| Crystal | Symmetry | Case | Method | Remark | Result |
|---|---|---|---|---|---|
| tetragonal Au3 V1 (001) | P4/nmm | film thickness 13.3 Å | DFT-PBEsol | - | work function φ 5.10 eV |
| 1T-TiSSe | P3m1 | sheet, 2 layers | r2SCAN+D3(BJ) | - | work function φ 5.57 eV |
| orthorhombic Ru1 Ti3 (010) | Cmcm | film thickness 8.8 Å | DFT-HSE06 | doubtful: it includes the strain energy of another functional's geometry | surface energy γ 2.07 J m-2 |
| tetragonal Bi1 Ga2 P1 (110) | I-42d | film thickness 4.2 Å | MGGAC | - | ionization potential (IP) 5.38 eV |
| trigonal Ba6 Pd2 Zn1 (11-20) | P-31m | film thickness 11.8 Å | HISS | - | density of states within about 0.2 eV of the Fermi energy 0.665 states/eV per atom |
| CaCuAs | P31m | Co substituting for Cu, 1 in 9 | DFT (LDA) | doubtful: it includes the strain energy of another functional's geometry | ΔE<sub>sub</sub> 1.42 eV |
| FeSeO4 | Pmn21 | (100) surface, 11.9 Å film | HSE12 | not the ground state; doubtful: the cell isn't fully relaxed | ionization potential (IP) 7.63 eV |
| ZrW4Mo5 | P4/mmm | - | EAM (force field) | - | K<sub>0</sub> 227 GPa |
| Pb3SSe2 | P21/m | (100) surface, 14.8 Å film | optPBE-vdW | - | ionization potential (IP) 5.01 eV |
| orthorhombic Ba1 Ge1 Si1 | Amm2 | - | DFT-PBEsol | - | mean atomic volume 26.1 Å3/atom |
| tetragonal Al5 Co2 Ir1 Ni2 (110) | P4mm | film thickness 6.1 Å | DFT-r2SCAN | - | work function φ 4.90 eV |
| tetragonal Au1 Co2 S4 | I4<sub>1</sub>/amd | manganese replacing gold (MnAu), on 1 of 4 sublattice sites | DFT-r2SCAN | - | unit-cell parameter a 6.827 Å; cell parameter along the c axis 9.660 Å; mean distance between the dopant and its 4 nearest neighbours 2.328 Å; lattice volume change on a per-atom basis -0.233 % |
| monoclinic Ca1 H4 O4 P2 | C2/c | neutral hydrogen-site vacancy (VH) (site 1 of 2), calculated in a cell of 66 atoms | r2SCANh | doubtful | calculated largest eigenvalue gap in the neighborhood of the Fermi level 2.998 eV |
| tetragonal Cr5 Rh1 | P4/mmm | - | DFT-r2SCAN | doubtful | density of states within about 0.2 eV of the Fermi energy 0.694 states/eV per atom; degree of spin polarisation around E<sub>F</sub> 82.26 %; maximum site-projected spin moment 2.726 μ_B |
| Y2Ni3TiGe4 | P-4m2 | Mn substituting for Ni (8-fold site), 1 in 12 | DFT-HSE06 | - | density of states within about 0.4 eV of the Fermi energy 0.355 states/eV per atom |
| monoclinic Ge3 Si4 Sn1 | Cm | - | OFR2 | doubtful: it includes the strain energy of another functional's geometry | ΔH<sub>f</sub> 0.04 eV atom⁻¹ |
| rhombohedral In3 Sc3 Se8 Ti1 | R-3m | zinc replacing indium (ZnIn), on 1 of 6 sublattice sites | BEEF-vdW | - | calculated energy gap between occupied and unoccupied states 0.000 eV |
| 1T-tin diselenide | - | vanadium replacing tin, 25% V substitution | GAM | doubtful: the moment doesn't fit the electron count, so bands are partly filled on this k-mesh | total magnetic moment per cell 1.377 μ_B; maximum site-projected spin moment 1.764 μ_B |
| wolframite-type scandium niobate | P2/c | silver replacing scandium (AgSc), on 1 of 4 sublattice sites | DFT-r2SCAN | - | ΔE<sub>sub</sub> 10.80 eV |
| orthorhombic Cu1 Si1 Zr1 (001) | Pnma | film thickness 7.2 Å | r2SCAN+SOC | doubtful: it includes the strain energy of another functional's geometry | surface energy γ 2.36 J m-2 |
| orthorhombic Cu3 In1 O2 | Ibam | neutral copper-site vacancy (VCu) (site 1 of 2), 36-site supercell, all Δμ = 0 relative to the elemental phases | DFT-PBEsol | - | defect formation enthalpy ΔH<sub>f</sub> -0.17 eV |
| ScCuOS | P4/nmm | (101) surface, 9.9 Å film | DFT (LDA) | - | electron affinity 3.53 eV |
| tetragonal As2 Hf1 Ti2 Zr1 (100) | I4mm | film thickness 3.7 Å | DFT-r2SCAN | - | mean nearest-neighbor separation 2.669 Å; height difference between the highest and lowest nuclei in the film 2.479 Å; minimum interatomic distance 2.619 Å |
| A15 niobium-tin | - | yttrium replacing niobium (YNb), on 1 of 24 sublattice sites | DFT-PBEsol | - | ΔE<sub>sub</sub> 0.83 eV |